[LC-ωPBE-D3(BJ)/SMD//B3LYP-D4 with no outer waters and a literature proton hydration energy] acid dissociation [WO2(H2PO4)(OH)(H2O)2] ⇌ [WO2(HPO4)(OH)(H2O)2]⁻ + H⁺ in water, ligand, in any protonation state: phosphate (remark: the same calculation in ωB97M-V/SMD missed its lab check; the method's mean absolute error on like measurements is 4.1 log units): pKa (25 °C) = 0.5
[ωB97M-V/SMD//B3LYP-D4 with 12 explicit outer waters] acid dissociation [Ge(C6H4O2)(OH)2(H2O)] ⇌ [Ge(C6H4O2)(OH)3]⁻ + H⁺ in water, ligand, in any protonation state: catecholate (remark: this method missed its lab check; the method's mean absolute error on like measurements is 1.6 log units): pKa (25 °C) = 2.2, standard molar Gibbs energy of reaction at 25 °C = 12.4 kJ/mol
[ωB97M-V/C-PCM//B3LYP-D4 with no outer waters and a literature proton hydration energy] [VOF2(HF)(H2O)2]⁺(aq) = [VOF3(H2O)2](aq) + H⁺(aq) (remark: the same calculation in ωB97M-V/SMD missed its lab check): pKa (25 °C) = -24.6
[r2SCAN-D4/SMD//B3LYP-D4 with no outer waters and a literature proton hydration energy] the aqueous equilibrium [Mn(OH)(H2O)5]²⁺ ⇌ [Mn(OH)2(H2O)4]⁺ + H⁺ (remark: the same calculation in ωB97M-V/SMD missed its lab check; the method's mean absolute error on like measurements is 4.0 log units): pKa (25 °C) = -1.3